DFT results

* LiCo2 in P63/mmc, spins ferromagnetic: DFT-PBEsol net magnetic moment 0.98 μB per atom
* BaSrMnWO6 in F-43m, external pressure of 8 GPa: PBEsol+U net magnetic moment 0.48 μB per atom
* Pb4FeRuTa2O12 in I4/mmm: optB86b-vdW net magnetic moment 0.30 μB per atom
* TiTaFe2 in Fm-3m: DFT-PBEsol net magnetic moment 0.20 μB per atom
* Gd3Pt6NiC2 in P63/mmc: PBE+U net magnetic moment 1.83 μB per atom
* NiAs-type CrTe in P63/mmc, +1% biaxial strain in the (0001) plane: DFT-PBEsol (remark: not the ground state) net magnetic moment 0.00 μB per atom [experimental value: unstrained CrTe (B8_1 (NiAs type), P63/mmc): saturation moment per atom = 1.23 μB (given as 2S)]
* Pd3Co3Si2Ge in Pm, strained +6.75% in shear between [001] and [010]: revTPSS net magnetic moment 0.27 μB per atom
* MnNbP2 in P-3m1, external pressure of 1.5 GPa: WC net magnetic moment 0.50 μB per atom